| formula | symmetry | method | density of states at the Fermi level [per eV per atom] |
|---|---|---|---|
| ZnRh₃Ta₂ | P3̄m1 | DFT (r2SCAN) | 0.58 |